Calculated properties

Q: What does HSE06 on r2SCAN geometries give for an O atom (bonded to 1 Ga and 2 Zn at 1.83 to 1.95 Å) in reduced-density amorphous InGaZnO4 (ρ = 5.24 g cm⁻³) (defect-free, quenched sample 4) (remark: such values missed their lab check; a learned potential made the glass)?
A: The ¹⁷O quadrupolar coupling constant C_Q is 5.28 MHz.

Q: What does LAK on r2SCAN geometries give for an O atom (bonded to 4 In; 3.31 Å from the defect) at interstitial H (charge -1; as a hydroxyl; nearest metals Zn at 2.5 Å, Zn at 2.6 Å, Zn at 2.7 Å, In at 2.8 Å and Zn at 3.0 Å) in amorphous In-Zn mixed oxide with a molar In-to-Zn ratio of 1:1 (remark: such values missed their lab check; a learned potential made the glass; it may ionize in a larger cell; metals trap two of the electrons, and in HSE06 such forms are almost never as stable as charge +1; includes a lasting rearrangement of the glass)?
A: The ¹⁷O quadrupolar coupling constant C_Q is 2.01 MHz.

Q: What does DFT (r2SCAN) give for an O atom (bonded to 1 In, 1 Ga and 1 Zn; 3.04 Å from the defect) at an O vacancy holding two H (charge +2; as one H on metal and a hydroxyl; the missing O was bonded to 1 In, 1 Ga and 1 Zn; nearest metals Ga at 1.8 Å, Zn at 2.1 Å, In at 2.1 Å, Ga at 3.0 Å and Zn at 3.6 Å) in amorphous In-Ga-Zn oxide (In:Ga:Zn = 2:1:1) (remark: such values missed their lab check; a learned potential made the glass; includes a lasting rearrangement of the glass)?
A: The ¹⁷O quadrupolar coupling constant C_Q is 4.48 MHz and the electric field gradient asymmetry parameter is 0.20.

Q: What does DFT (r2SCAN) give for an O atom (bonded to 2 In and 2 Ga at 1.97 to 2.22 Å) in amorphous In-Ga-Zn oxide (In:Ga:Zn = 2:3:1) (defect-free, quenched sample 2) (remark: such values missed their lab check; a learned potential made the glass; the sign means little, as η is near 1)?
A: The ¹⁷O quadrupolar coupling constant C_Q is -2.28 MHz and the electric field gradient asymmetry parameter is 0.90.

Q: What does DFT (r2SCAN) give for an O atom (bonded to 1 In and 2 Ga; 3.94 Å from the defect) at an O vacancy holding one H (charge +1; as H on metal; the missing O was bonded to 2 In and 2 Ga; nearest metals Ga at 2.1 Å, In at 2.2 Å, In at 2.2 Å, Ga at 2.4 Å and In at 3.5 Å) in amorphous In-Ga-Zn oxide (In:Ga:Zn = 3:2:1) (remark: such values missed their lab check; a learned potential made the glass)?
A: The ¹⁷O quadrupolar coupling constant C_Q is 2.94 MHz and the electric field gradient asymmetry parameter is 0.35.

Q: What does LAK on r2SCAN geometries give for an O atom (bonded to 2 In and 1 Ga; 2.60 Å from the defect) at interstitial H (charge +1; as a hydroxyl; nearest metals Zn at 2.4 Å, In at 2.4 Å, In at 2.7 Å, In at 2.8 Å and In at 3.0 Å) in amorphous In-Ga-Zn-O (In:Ga:Zn = 4:2:3) (remark: such values missed their lab check; a learned potential made the glass)?
A: The ¹⁷O quadrupolar coupling constant C_Q is 3.70 MHz.

Task: estimate the DFT (r2SCAN) result for an O atom (bonded to 3 In and 1 Zn; 3.68 Å from the defect) at an O vacancy (charge +2; the missing O was bonded to 1 In and 3 Zn; nearest metals Zn at 2.0 Å, Zn at 2.3 Å, In at 2.6 Å, Zn at 2.7 Å and Zn at 3.3 Å) in amorphous In-Zn mixed oxide with a molar In-to-Zn ratio of 1:3 (remark: such values missed their lab check; a learned potential made the glass).
Answer: ¹⁷O quadrupolar coupling constant C_Q 3.58 MHz and electric field gradient asymmetry parameter 0.65

Task: estimate the LAK on r2SCAN geometries result for an O atom (bonded to 2 In, 1 Ga and 1 Zn; 3.92 Å from the defect) at interstitial H (charge -1; as H on metal; nearest metals In at 1.9 Å, In at 1.9 Å, Ga at 2.7 Å, Zn at 3.0 Å and Zn at 3.0 Å) in amorphous In-Ga-Zn-O (In:Ga:Zn = 3:1:1) (remark: such values missed their lab check; a learned potential made the glass; usually not the lowest form at this charge; includes a lasting rearrangement of the glass).
Answer: ¹⁷O quadrupolar coupling constant C_Q 2.38 MHz

Q: What does HSE06 on r2SCAN geometries give for an O atom (bonded to 3 In and 1 Zn; 3.90 Å from the defect) at interstitial H (charge -1; as a hydroxyl; nearest metals In at 2.5 Å, In at 2.6 Å, In at 2.6 Å, Ga at 2.9 Å and In at 3.0 Å) in amorphous In-Ga-Zn-O (In:Ga:Zn = 1:2:1) (remark: such values missed their lab check; a learned potential made the glass; it may ionize in a larger cell; metals trap two of the electrons, and in HSE06 such forms are almost never as stable as charge +1; includes a lasting rearrangement of the glass)?
A: The ¹⁷O quadrupolar coupling constant C_Q is -1.48 MHz.

Task: estimate the HSE06 on r2SCAN geometries result for an O atom (bonded to 2 In and 2 Zn; 3.81 Å from the defect) at an O vacancy holding two H (charge +2; as one H on metal and a hydroxyl; the missing O was bonded to 2 In and 2 Zn; nearest metals In at 2.2 Å, In at 2.6 Å, Zn at 2.7 Å, Zn at 3.0 Å and In at 3.8 Å) in amorphous In-Ga-Zn-O (In:Ga:Zn = 2:1:2) (remark: such values missed their lab check; a learned potential made the glass; the structure isn't a minimum in HSE06).
Answer: ¹⁷O quadrupolar coupling constant C_Q -1.12 MHz

Q: What does HSE06 on r2SCAN geometries give for an O atom (bonded to 2 In and 1 Ga; 3.50 Å from the defect) at an O vacancy (charge +2; the missing O was bonded to 1 Ga and 2 Zn; nearest metals Zn at 2.4 Å, Zn at 2.5 Å, Ga at 2.7 Å, In at 2.9 Å and Ga at 3.4 Å) in amorphous In-Ga-Zn-O (In:Ga:Zn = 5:1:3) (remark: such values missed their lab check; a learned potential made the glass; the sign means little, as η is near 1)?
A: The ¹⁷O quadrupolar coupling constant C_Q is -4.77 MHz.

Q: What does LAK on r2SCAN geometries give for an O atom (bonded to 2 Ga and 1 Zn; to 3 Ga and 1 Zn without the defect; 1.41 Å from the defect) at interstitial H (charge +1; as a hydroxyl; nearest metals Ga at 2.3 Å, Ga at 2.4 Å, Zn at 2.4 Å, Ga at 2.7 Å and Ga at 2.8 Å) in amorphous Ga-Zn oxide (Ga:Zn = 5:1) (remark: such values missed their lab check; a learned potential made the glass)?
A: The ¹⁷O quadrupolar coupling constant C_Q is 2.23 MHz.

Q: What does DFT (r2SCAN) give for an O atom (bonded to 2 In and 2 Zn; 2.83 Å from the defect) at interstitial H (charge +1; as a hydroxyl; nearest metals Zn at 2.3 Å, Zn at 2.5 Å, Zn at 2.5 Å, In at 2.6 Å and In at 2.7 Å) in amorphous In-Ga-Zn-O (In:Ga:Zn = 3:1:2) (remark: such values missed their lab check; a learned potential made the glass)?
A: The ¹⁷O quadrupolar coupling constant C_Q is 3.23 MHz and the electric field gradient asymmetry parameter is 0.34.

Q: What does DFT (r2SCAN) give for an O atom (bonded to 2 In and 1 Zn at 1.96 to 2.12 Å) in amorphous In-Ga-Zn oxide (In:Ga:Zn = 1:3:2) (defect-free, quenched sample 7) (remark: such values missed their lab check; a learned potential made the glass)?
A: The ¹⁷O quadrupolar coupling constant C_Q is 6.17 MHz and the electric field gradient asymmetry parameter is 0.43.

Q: What does HSE06 on r2SCAN geometries give for an O atom (bonded to 3 In and 1 Ga at 1.88 to 2.26 Å) in amorphous In-Ga-Zn-O (In:Ga:Zn = 5:1:6) (defect-free, quenched sample 4) (remark: such values missed their lab check; a learned potential made the glass)?
A: The ¹⁷O quadrupolar coupling constant C_Q is -1.97 MHz.

Q: What does DFT (r2SCAN) give for an O atom (neighbours Ga at 1.88 Å (which has 3 O), Ga at 1.92 Å (5 O), Zn at 1.99 Å (4 O); 1.79 Å from the defect) at an O vacancy holding one H (charge -1; as H on metal; the missing O was bonded to 2 Ga and 2 Zn; nearest metals Ga at 1.3 Å, Zn at 1.8 Å, Zn at 2.1 Å, Zn at 3.2 Å and Zn at 3.4 Å) in amorphous Ga-Zn mixed oxide with a molar Ga-to-Zn ratio of 1:1 (remark: such values missed their lab check; a learned potential made the glass; metals trap two of the electrons, and in HSE06 such forms are almost never as stable as charge +1; the sign means little, as η is near 1)?
A: The ¹⁷O quadrupolar coupling constant C_Q is 4.29 MHz and the electric field gradient asymmetry parameter is 0.92.

Q: What does HSE06 on r2SCAN geometries give for an O atom (bonded to 3 In and 1 Zn at 2.07 to 2.24 Å) in amorphous In-Zn mixed oxide with a molar In-to-Zn ratio of 2:1 (defect-free, quenched sample 1) (remark: such values missed their lab check; a learned potential made the glass)?
A: The ¹⁷O quadrupolar coupling constant C_Q is -1.58 MHz.

Task: estimate the LAK on r2SCAN geometries result for an O atom (bonded to 1 Ga and 2 Zn; 3.40 Å from the defect) at interstitial H (charge -1; as H on metal; nearest metals Zn at 1.7 Å, Zn at 1.7 Å, Zn at 2.9 Å, Ga at 3.0 Å and Zn at 3.3 Å) in amorphous In-Ga-Zn oxide (In:Ga:Zn = 1:3:6) (remark: such values missed their lab check; a learned potential made the glass; usually not the lowest form at this charge; includes a lasting rearrangement of the glass; the sign means little, as η is near 1).
Answer: ¹⁷O quadrupolar coupling constant C_Q -3.93 MHz

Task: estimate the LAK on r2SCAN geometries result for an O atom (bonded to 3 Ga; 3.67 Å from the defect) at interstitial H (charge -1; as a hydroxyl; nearest metals Ga at 2.4 Å, Ga at 2.7 Å, Ga at 2.8 Å, Ga at 2.9 Å and Ga at 3.1 Å) in amorphous-phase Ga2O3 (remark: such values missed their lab check; a learned potential made the glass; metals trap two of the electrons, and in HSE06 such forms are almost never as stable as charge +1).
Answer: ¹⁷O quadrupolar coupling constant C_Q 4.93 MHz

Task: estimate the DFT (r2SCAN) result for an O atom (bonded to 1 In and 3 Ga; 2.71 Å from the defect) at an O vacancy holding one H (charge +1; as H on metal; the missing O was bonded to 1 In and 3 Ga; nearest metals Ga at 2.1 Å, Ga at 2.1 Å, In at 2.2 Å, Ga at 2.4 Å and Ga at 3.2 Å) in amorphous In-Ga mixed oxide with a molar In-to-Ga ratio of 1:2 (remark: such values missed their lab check; a learned potential made the glass; the sign means little, as η is near 1).
Answer: ¹⁷O quadrupolar coupling constant C_Q 1.95 MHz and electric field gradient asymmetry parameter 0.98